URuB$_{4}$ (Cmmm, orthorhombic), (010) surface, 14.0 Å film | SevenNet-0 (machine-learned potential) | specific surface energy 1.93 J/m2
Sc$_{2}$Mn$_{2}$Ga$_{2}$C (C2/m, monoclinic), (010) surface, 8.2 Å film | r2SCAN (remark: doubtful: the cells may be in different spin or electronic states, so their differences needn't come from the stated change) | specific surface energy 1.37 J/m2
Ti$_{2}$InN MAX phase, (10-10) surface, 10.6 Å film | SevenNet-l3i5 (machine-learned potential) | specific surface energy 1.44 J/m2
Cd$_{2}$HgTe$_{3}$ (Cmc2$_{1}$, orthorhombic), (010) surface, 11.9 Å film | SevenNet-0+D3(BJ) (machine-learned potential) | specific surface energy 0.28 J/m2
MoSi2-type Ti$_{2}$Pd, (101) surface, 5.9 Å film | AM05 (remark: doubtful: it includes the strain energy of another functional's geometry) | specific surface energy 2.38 J/m2
LaCoGe$_{3}$ (I4mm, tetragonal), (100) surface, 8.6 Å film | r2SCAN+rVV10 | specific surface energy 1.27 J/m2
KAuBr$_{3}$ (C2/m, monoclinic), (100) surface, 10.8 Å film | PBEsol | specific surface energy 0.13 J/m2
CaMgPt$_{2}$Al (I-4m2, tetragonal), (100) surface, 10.2 Å film | r2SCAN | specific surface energy 1.14 J/m2
CrB-type YGe (Cmcm), (110) surface, 3.9 Å film | HSE06 (remark: doubtful: it includes the strain energy of another functional's geometry) | specific surface energy 1.66 J/m2
MgTiAu4 (Cmmm), (010) surface, 17.2 Å film | r2SCAN | specific surface energy 1.60 J/m2
Ge$_{2}$Sb$_{2}$SeTe$_{4}$ (Cm, monoclinic), (010) surface, 8.9 Å film | PBEsol | specific surface energy 0.28 J/m2
NbPtSi (Pnma, orthorhombic), (001) surface, 14.7 Å film | r2SCAN | specific surface energy 2.32 J/m2